Computed values

Within optPBE-vdW, the (010) surface of Ca3Pt2Au (space group Cmmm) (14.7 Å film) (remark: doubtful: it includes the strain energy of another functional's geometry) is found to have a surface energy of 0.9 J/m².

Within r²SCAN, Br_Cl in matlockite-type calcium hydride chloride (substituted fraction x = 1/16) is found to have a theoretical widest gap near the Fermi level of 4.276 eV and a theoretical gap between filled and empty levels of 4.276 eV.

Within N12, Si_Al in AlZnCuBa (space group R3m) (substituted fraction x = 1/8) is found to have a density of states within about 0.4 eV of the Fermi level of 0.531 states/eV per atom.

Srᵢ⁰ in Rh₄YSr₂Sb₃ (space group P-4m2) (supercell size: 30 atoms) was studied in HISS (remark: doubtful: the average over energy may be far from the value at the Fermi level itself, and can even change the other way), where its density of states within about 0.4 eV of the Fermi level equals 0.377 states/eV per atom.

Within revM06, Liᵢ⁰ in ordered Hf₀.₅Zr₀.₅S₁.₂₅Se₀.₇₅ (space group P3m1) (supercell size: 36 atoms) (remark: doubtful) is found to have a theoretical widest gap near the Fermi level of 1.368 eV.

Within r2SCAN+D3(BJ), a (001)-oriented surface of CsTeSe₃ (space group P2₁/c) (13.1 Å thick film) is found to have a theoretical band gap of 0.8 eV.

Within LDA, ordered Mg₀.₅Zn₀.₅Te (space group Pm) is found to have a theoretical band gap of 1.4 eV.

Within r²SCAN, Zn₂RhLa₆ (space group P-62m) is found to have a lattice constant a of 8.818 Å and a lattice constant c of 3.890 Å.

Ni₃MnBa₄As₄N₂ (space group P1) was studied in GGA-PBEsol, where its density of states within about 0.4 eV of the Fermi level equals 0.575 states/eV per atom, its spin polarisation near the Fermi level equals 2.69 % and its largest spin moment on one atom equals 0.722 μB.

Within r2SCAN+rVV10, B substituting for C in HgCoC4N4Se4 (space group I-4) (25% B) (remark: doubtful: it relaxed to a cell whose proportions differ from the given one's by over 8%) is found to have a net spin moment of the cell of 4 μB and a largest spin moment on one atom of 2.623 μB.

Within SOGGA, WHfSi (space group Pnma) is found to have a density of states within about 0.4 eV of the Fermi level of 0.401 states/eV per atom.

V_K⁰ in KAsS₃ (space group P2₁) (30-atom cell, chemical potentials of the pure elements) was studied in PET-OMat-S (machine-learned potential), where its formation energy equals 2.8 eV.

Within r2SCAN+SOC, B substituting for C in Ti4AuZnC2 (space group P-6m2) (1 in 8) (remark: doubtful: it includes the strain energy of another functional's geometry) is found to have a substitution energy of 1.5 eV.

B₂NAs (space group C2) was studied in r2SCAN+D3(BJ), where its lattice constant a equals 17.88 Å, its lattice constant b equals 4.859 Å, its lattice constant c equals 5.358 Å, its density equals 3.184 g/cm³, its mean distance to the nearest neighbour equals 1.587 Å and its β of the conventional cell equals 97.63 °.

Within HISS, a (110)-oriented surface of CoMnO₄ (space group Imma) (6.0 Å thick film) (remark: doubtful: this k-mesh is coarse for a metal) is found to have an ionization energy of 7.5 eV.

In_Mg in V₂MgO₄ (space group I4₁/amd) (substituted fraction x = 1/4) was studied in r2SCAN+D3(BJ) (remark: not the ground state), where its substitution energy equals 3.5 eV.

A (010)-oriented surface of ScLaC (space group Pmmn) (13.7 Å thick film) was studied in PET-OMat-S (machine-learned potential), where its surface energy equals 0.6 J/m².

Within HSE06, plutonium monoselenide (space group Fm-3m) is found to have a largest spin moment on one atom of 5.173 μB.

Within GGA-PBEsol, Ru substituting for Rh (next to 12 Rh) in TaRh7 (space group Fm-3m) (1 in 28) is found to have a density of states within about 0.4 eV of the Fermi level of 0.978 states/eV per atom.

V_Si⁰ (6-fold site) in Fe₂Si₃ (space group P-3m1) (Si-rich limit, 30-atom supercell) was studied in GGA-PBEsol, where its formation energy equals 2.5 eV.

V_B⁰ (site 3 of 3) in iron chlorine boracite (space group R3c) (supercell size: 48 atoms) was studied in LDA, where its net spin moment of the cell equals 27 μB and its largest spin moment on one atom equals 3.338 μB.

Within DSH, Ruddlesden–Popper Sr3Ti2O7 (space group I4/mmm) is found to have a theoretical widest gap near the Fermi level of 4.534 eV and a theoretical gap between filled and empty levels of 4.534 eV. In experiments on Sr3Ti2O7 (I4/mmm), the band gap is 3.2 eV (layered perovskite).

Se_P in Rh₄SiP (space group R-3m) (substituted fraction x = 1/4) was studied in r²SCAN, where its substitution energy equals 1.8 eV.

GdScGe (space group I4/mmm) was studied in HSE06, where its density of states within about 0.2 eV of the Fermi level equals 0.297 states/eV per atom, its spin polarisation near the Fermi level equals 58.31 % and its largest spin moment on one atom equals 7.406 μB.